[r2SCAN+D3(BJ)] Hf2TeSH2Br2 [Pm]: alloy formation enthalpy from the R3m parent compounds HfSHBr and HfTeHBr = 3.991 meV/atom